CoNi (space group #164) by DFT-r2SCAN -> volume 10.6 Å³/atom
Ti5MoC4Si2 (space group #156), neutral titanium-on-molybdenum antisite, 48-atom supercell by DFT-r2SCAN -> mean outward shift of the defect site's first shell of neighbours -0.010 Å, largest shift of a host atom 0.033 Å
MgLaAgSi2 (space group #119) by PET-OMAD-S (machine-learned potential) (remark: without LO-TO splitting) -> highest zone-center phonon frequency 416 cm-1
SrAg7Zn5 (space group C2), Cd substituting for Zn (next to 6 Ag and 4 Zn), 1 in 10 by DFT-PBEsol -> substitution energy 0.06 eV
Ca2Cu3NiAs4 (space group #115), iron replacing copper (4-fold site), 1 in every 12 substituted by DFT-PBEsol -> substitution energy -0.03 eV
Cu2InSeS2 (space group Cc), Sb substituting for Se, 1 in 6 by DFT-PBEsol -> substitution energy 1.08 eV
Sc2N (space group R-3m), (11-20) surface, 4.8 Å film by DFT-HSE06 (remark: doubtful: it includes the strain energy of another functional's geometry) -> surface energy 1.79 J/m2
Ca4BiTe2Br (space group #139) by GAM -> calculated smallest direct gap 1.086 eV
lacunar spinel Nb4GaS8, neutral niobium monovacancy, pure-element reservoirs, 26-atom supercell by DFT (LDA) (remark: doubtful: it includes the strain energy of another functional's geometry) -> formation energy 4.10 eV
Rb2NaMnO4 (space group #11), rhenium replacing manganese, 1 in every 4 substituted by DFT-PBEsol -> net spin moment of the cell 6 μB, largest spin moment on one atom 1.447 μB
2H-tantalum diselenide (space group #194), magnesium replacing tantalum, 1 in every 8 substituted by HSE06+D3(BJ) (remark: doubtful: it includes the strain energy of another functional's geometry) -> substitution energy 1.59 eV
CsTlZn2Sb2 (space group #164), (11-20)-oriented surface, 6.8 Å slab by DFT-HSE06 -> calculated band gap 0.93 eV